{"compound": "ordered Hf0.875Zr0.125O2", "space_group": "I-4m2, No. 119", "system": "valence-band holes", "method": "HSE06 with spin–orbit coupling", "thermoelectric power (TEP) at 600 K with doping of 1e+18 per cubic centimetre [uV/K]": 848, "thermoelectric power (TEP) at 600 K with doping of 1e+19 per cubic centimetre [uV/K]": 650, "thermoelectric power (TEP) at 600 K with doping of 1e+20 per cubic centimetre [uV/K]": 452, "thermoelectric power (TEP) at 600 K with doping of 1e+21 per cubic centimetre [uV/K]": 259}
{"compound": "Ba2ZnGe2O7", "space_group": "P-42_1m, No. 113", "system": "valence-band holes", "method": "r²SCAN with spin–orbit coupling", "thermoelectric power (TEP) at 600 K with doping of 1e+18 per cubic centimetre [uV/K]": 752, "thermoelectric power (TEP) at 600 K with doping of 1e+19 per cubic centimetre [uV/K]": 554, "thermoelectric power (TEP) at 600 K with doping of 1e+20 per cubic centimetre [uV/K]": 358, "thermoelectric power (TEP) at 600 K with doping of 1e+21 per cubic centimetre [uV/K]": 181}
{"compound": "wurtz-stannite AgCd2GaSe4", "space_group": "Pmn2_1, No. 31", "system": "electrons in the conduction band", "method": "HSE06 with spin–orbit coupling", "thermoelectric power (TEP) at 600 K with doping of 1e+18 per cubic centimetre [uV/K]": -314, "thermoelectric power (TEP) at 600 K with doping of 1e+19 per cubic centimetre [uV/K]": -139, "thermoelectric power (TEP) at 600 K with doping of 1e+20 per cubic centimetre [uV/K]": -42}
{"compound": "BaCuScSe3", "space_group": "Cmcm, No. 63", "system": "valence-band holes", "method": "r²SCAN with spin–orbit coupling", "remark": "The undoped crystal's own electrons and holes change the coefficient by 10 μV/K or more up to 10¹⁸ per cm³ at 900 K, and the second set's often at heavier doping and lower temperature too. Those values hang on the gap, and on giving electrons and holes the same relaxation time. r2SCAN usually makes a gap too narrow. HSE06 gives these bands a gap of 1.37 eV", "thermoelectric power (TEP) at 600 K with doping of 1e+18 per cubic centimetre [uV/K]": 553, "thermoelectric power (TEP) at 600 K with doping of 1e+19 per cubic centimetre [uV/K]": 359, "thermoelectric power (TEP) at 600 K with doping of 1e+20 per cubic centimetre [uV/K]": 188, "thermoelectric power (TEP) at 600 K with doping of 1e+21 per cubic centimetre [uV/K]": 74}